## Sr4BiAsO (space group I4mm)
phonons at Γ and the response to a field (r2SCAN+rVV10) results
static permittivity, as AMSET was given it: 18.6
polar phonon's effective energy: 23 meV

## KInSb$_{3}$P (space group Pnma), temperature: 300, bands: hse06, carriers: electrons, doping: 19
phonons at Γ and the response to a field (r2SCAN) results
static permittivity, as AMSET was given it: 13.2
polar phonon's effective energy: 17 meV

## Zn2SnSb2I2 (space group P-4m2), temperature: 600, bands: hse06, carriers: electrons, doping: 19
phonons at Γ and the response to a field (r2SCAN+rVV10) results
static permittivity, as AMSET was given it: 10.6
polar phonon's effective energy: 13 meV

## GeSiBr (space group P$\bar{3}$m1), temperature: 300, bands: hse06, carriers: electrons, doping: 19
phonons at Γ and the response to a field (r2SCAN+rVV10) results
static permittivity, as AMSET was given it: 8.0
polar phonon's effective energy: 15 meV

## Rh$_{7}$As$_{5}$Se$_{11}$ (space group R3), temperature: 600, bands: hse06, carriers: electrons, doping: 19
phonons at Γ and the response to a field (r2SCAN) results
static permittivity, as AMSET was given it: 21.6
polar phonon's effective energy: 27 meV

## gallium antimonate (space group I4$_{1}$md), temperature: 300, bands: hse06, carriers: electrons, doping: 19
phonons at Γ and the response to a field (r2SCAN) results
static permittivity, as AMSET was given it: 11.9
polar phonon's effective energy: 72 meV

## TlCuZrSe$_{3}$ (space group Cmcm), temperature: 900, bands: hse06, carriers: holes, doping: 19
phonons at Γ and the response to a field (r2SCAN) results
static permittivity, as AMSET was given it: 59.4
polar phonon's effective energy: 18 meV

## La$_{3}$Au$_{3}$BiSb$_{3}$ (space group R3c), temperature: 900, bands: hse06, carriers: holes, doping: 19
phonons at Γ and the response to a field (r2SCAN) results
static permittivity, as AMSET was given it: 30.3
polar phonon's effective energy: 13 meV